First-principles data

LiPbNdIrO6 in P21 | DFT-r2SCAN | mean atomic volume: 12 Å^3/atom
zirconyl nitrate (ZrO(NO3)2) in R-3 | r²SCAN+rVV10 | mean atomic volume: 14 Å^3/atom